Simulation summary

1. ZrSSe in P2₁/m, #11: PET-OMAD-S+D3(BJ) (machine-learned potential) atomic volume 21.6 Å^3/atom
2. FeAuF₆ in R3̄, #148: r2SCAN+rVV10 atomic volume 12.8 Å^3/atom
3. Mg3Rh2Au in Cmmm: AM05 atomic volume 15.3 Å^3/atom
4. HfSn₃S₄Se₄ in P3m1, #156: SCAN+rVV10 atomic volume 24.7 Å^3/atom
5. Mg3AuAl3Si2 in P-62m: PET-OMat-S (machine-learned potential) atomic volume 17.9 Å^3/atom
6. Ba₂PtAu in Amm2, #38: DFT-r2SCAN atomic volume 31.5 Å^3/atom
7. GeNH₆F in R3m, #160: r2SCAN+D3(BJ)+SOC atomic volume 10.1 Å^3/atom
8. Ta₂CrIr in P4/mmm, #123, -2.4% equibiaxial strain in (001): DFT-HSE06 atomic volume 14.9 Å^3/atom
9. rock-salt CrC, +0.8% equibiaxial strain in (110): DFT (LDA) (remark: doubtful) atomic volume 8.1 Å^3/atom
10. Ga₃Al₂N₄Sb in R3m, #160: OFR2 atomic volume 14.0 Å^3/atom
11. MgSbSe2Br in C2/m: DFT-HSE06 atomic volume 26.9 Å^3/atom
12. Li₂PbGeS₄ in I4̄2m, #121: PET-OMat-S (machine-learned potential) atomic volume 21.4 Å^3/atom
13. double perovskite Sr₂AlTaO₆: SevenNet-0 (machine-learned potential) atomic volume 12.1 Å^3/atom
14. Pb₂AlTaO₆ in P4/mmm, #123: DFT-HSE06 atomic volume 12.2 Å^3/atom
15. BaRu₂SiP in I4mm, #107: revTPSS atomic volume 19.5 Å^3/atom
16. In₂AlBAs₄ in Amm2, #38, P = 4 GPa: DFT-r2SCAN atomic volume 21.9 Å^3/atom
17. Ag₂InGaTe₄ in I4̄2m, #121: DFT-PBEsol atomic volume 31.4 Å^3/atom
18. MgBe₇S₅Se₃ in P3m1, #156: DFT-HSE06 atomic volume 16.3 Å^3/atom
19. TaZnPtNi in I4̄m2, #119: DFT-r2SCAN atomic volume 14.2 Å^3/atom
20. KNaBa₂Br₆ in R3, #146, -1.5% equibiaxial strain in (0001): DFT-PBEsol atomic volume 38.0 Å^3/atom
21. Pd₃Ag₂AuO₆ in P2/m, #10: rMS-RPBEl atomic volume 14.0 Å^3/atom
22. MgZnSi₂Sb₂P₂ in C2, #5: PET-OMAD-S (machine-learned potential) atomic volume 23.6 Å^3/atom
23. CuLa₂N₂ in I4/mmm, #139: DFT-r2SCAN atomic volume 17.4 Å^3/atom
24. Ag₂Cu₂TiSe₄ in I4̄2m, #121: PBE0 atomic volume 22.9 Å^3/atom